Simulation summary

HSEsol gives K5AgPb3I12 (P1) a net magnetization of 0.00 μ_B/atom.